We ran rev-vdW-DF2 on an ordered monolayer of the phosphonic acid C18H39O3P (R-PO(OH)2 → RPO3* + H2, R = octadecyl) on pristine Ta(110) (5.21 molecules per nm², 2 per cell) (remark: this kind of calculation missed its lab check; such tilts were far too large) and found that its average tilt of the tails away from the perpendicular to the surface is 25.5 degrees.

When an ordered monolayer of the alcohol C8H18O (R-OH → RO* + ½ H2, R = octyl) on bare Ag(111) (5.56 molecules per nm², 2 per cell) is calculated with rev-vdW-DF2 (remark: this kind of calculation missed its lab check; such tilts were far too large), the average tilt of the tails away from the perpendicular to the surface is 29.5 degrees.

When an ordered monolayer of the sulfonic acid C12H26O3S (R-SO3H → RSO3* + ½ H2, R = dodecyl) on pristine Pt(111) (4.28 molecules per nm², 2 per cell) is calculated with rev-vdW-DF2 (remark: this kind of calculation missed its lab check; such tilts were far too large; includes a rearrangement of the surface), the average tilt of the tails away from the perpendicular to the surface is 42 degrees.

When an ordered monolayer of the thiol C12H26S (R-SH → RS* + ½ H2, R = dodecyl) on bare Ni(111) (5.5 molecules per nm², 2 per cell) is calculated with rev-vdW-DF2 (remark: this kind of calculation missed its lab check; such tilts were far too large; not fully relaxed), the average tilt of the tails away from the perpendicular to the surface is 22.5 degrees.

When an ordered monolayer of the carboxylic acid C9H18O2 (R-COOH → RCOO* + ½ H2, R = octyl) on pristine Ir(111) (4.49 molecules per nm², 2 per cell) is calculated with rev-vdW-DF2 (remark: this kind of calculation missed its lab check; such tilts were far too large), the average tilt of the tails away from the perpendicular to the surface is 34 degrees.

When an ordered monolayer of the carboxylic acid C13H10O2 (R-COOH → RCOO* + ½ H2, R = biphenyl-4-yl) on pristine Cu(100) (5.26 molecules per nm², 2 per cell) is calculated with rev-vdW-DF2 (remark: this kind of calculation missed its lab check; such tilts were far too large), the average tilt of the tails away from the perpendicular to the surface is 7.5 degrees.

We ran rev-vdW-DF2 on an ordered monolayer of the silanetriol C12H25F3O3Si (O-H* + R-Si(OH)3 → O-Si(OH)2R* + H2O, R = 12,12,12-trifluorododecyl) on 4H-SiC(0001) surface with 1 ML OH (one per outermost Si atom) (3.49 molecules per nm², 2 per cell) (remark: this kind of calculation missed its lab check; on the hexagonally stacked one of this polytype's two terraces; such tilts were far too large; the silanes aren't cross-linked) and found that its average tilt of the tails away from the perpendicular to the surface is 50.5 degrees.

When an ordered monolayer of the alkyne C12H5F17 (R-C≡CH → RCC* + ½ H2, R = 1H,1H,2H,2H-perfluorodecyl) on pristine Ru(0001) (3.17 molecules per nm², 2 per cell) is calculated with rev-vdW-DF2 (remark: this kind of calculation missed its lab check; such tilts were far too large), the average tilt of the tails away from the perpendicular to the surface is 33.5 degrees.

When an ordered monolayer of the alkyne C20H38 (R-C≡CH → RCC* + ½ H2, R = octadecyl) on pristine Rh(111) (4.6 molecules per nm², 2 per cell) is calculated with rev-vdW-DF2 (remark: this kind of calculation missed its lab check; such tilts were far too large), the average tilt of the tails away from the perpendicular to the surface is 36 degrees.

We ran rev-vdW-DF2 on an ordered monolayer of the alcohol C4H10O (R-OH → RO* + H*, R = butyl, H* on a surface anion) on bare wurtzite ZnO(10-10) (3.98 molecules per nm², 2 per cell) (remark: this kind of calculation missed its lab check; such tilts were far too large; protons moved, so the layer isn't quite the equation's product) and found that its average tilt of the tails away from the perpendicular to the surface is 58 degrees.

We ran rev-vdW-DF2 on an ordered monolayer of the phosphonic acid C11H26NO3P (R-PO(OH)2 → RPO3H* + ½ H2, R = 11-aminoundecyl) on bare TiN(100) (4.48 molecules per nm², 2 per cell) (remark: this kind of calculation missed its lab check; such tilts were far too large) and found that its average tilt of the tails away from the perpendicular to the surface is 39.5 degrees.